| Formula | System | Method | Remark | Result |
|---|---|---|---|---|
| D019 Al3Y(0001) under a thin melt-quenched Al2O3 layer | layer with 51 atoms nm⁻², mean of 2 structures, cell cross-section 137 Å² | r2SCAN + Boltzmann transport | this method missed its lab check on pure metals; a learned potential made the layer | surface diffuseness 1 − p (0 = fully specular) 0.804; (ρ − ρ_bulk)·d per surface of a thick film 48.21 μΩ cm nm |
| gas-phase oxidative addition WCp2 + SiH4 → WH(SiH3)Cp2 | - | transition-state theory with Eckart tunneling on PBE0-D3(BJ)//ωB97X-D3(BJ) | the same calculation in ωB97M-V missed its lab check on rates; spin-contaminated; needs a change of spin, so may be far slower; may be far slower at low pressure; strong spin-orbit coupling is left out | log10 k_HPL (singlet pathway, T = 100 °C, k in cm³/molecule/s) -16.8; log10 k_HPL (singlet pathway, T = 200 °C, k in cm³/molecule/s) -16.0; log10 k_HPL (singlet pathway, T = 300 °C, k in cm³/molecule/s) -15.5; log10 k_HPL (singlet pathway, T = 400 °C, k in cm³/molecule/s) -15.0 |